Q: What does PBE give for a two-dimensional structure of ordered W₀.₅Mo₀.₅S₂ (+2% biaxial strain in its plane)?
A: The VBM depth below vacuum is 5.69 eV.

Q: What does r²SCAN give for LaScAl₂O₆ (#121) (remark: doubtful: it includes the strain energy of another functional's geometry)?
A: The formation enthalpy is -3.54 eV/atom.

Q: What does PBEsol give for SnO (#225)?
A: The D_calc is 7.032 g/cm³, the average distance from each atom to its closest neighbor is 2.515 Å, the unit-cell edge length a is 5.030 Å and the avg. NN distance at the O site (6 neighbors) is 2.515 Å.
In experiments on SnO (tP4, P4/nmm), the density is 6.45 g/cm³.

Task: estimate the PBEsol result for gamma′-Fe4C (Pm-3m).
Answer: formation enthalpy 0.09 eV/atom